formula  symmetry  system  theory  remark  result
CrMnFeAl  R3m  -  r²SCAN with spin–orbit coupling  -  orbital moments (spins along c, Cr) -0.005 μB; orbital moments (spins along c, Mn) 0.015 μB; orbital moments (spins along c, Fe) 0.052 μB; orbital moments (spins along a, Cr) -0.017 μB; orbital moments (spins along a, Mn) 0.015 μB; orbital moments (spins along a, Fe) 0.046 μB
NiPd14Au  Amm2  -  DFT-r2SCAN  -  quadrupole coupling size (Au) 68.2 MHz; highest NQR line (Au) 36.1 MHz
CsMnZrSe3  Cmcm  -  r²SCAN with spin–orbit coupling  -  magnetic anisotropy constant 0.012 MJ/m³; magnetic anisotropy energy 0.012 meV per magnetic atom; magnetic anisotropy field 0.11 T; magnetic hardness parameter 0.43; bound on the energy product 15 kJ/m³
Sb2AsTe  R-3m  -  r²SCAN+rVV10  -  lowest plasmon 5.72 eV; width of hyperbolic range 0.00 eV
Mg2PtSi  P6_3/mmc  neutral Pt vacancy, Pt-rich conditions  DFT-r2SCAN  ends as another defect, in which one Si atom has moved into the empty site  change of net moment 0.0 μB
HgVAsO6  P312  -  DFT-r2SCAN  -  field gradient Vzz (As) 0.074 ×10²¹ V/m²; quadrupole coupling size (As) 0.558 MHz; highest NQR line (As) 0.279 MHz
Mg3ZrFe8  R3m  -  r²SCAN with spin–orbit coupling  -  magnetic anisotropy constant -0.30 MJ/m³; magnetic anisotropy energy -0.041 meV per magnetic atom
Ba2CrO3Cl  P4/nmm  -  r²SCAN with spin–orbit coupling  -  magnetic anisotropy constant -0.042 MJ/m³; magnetic anisotropy energy -0.033 meV per magnetic atom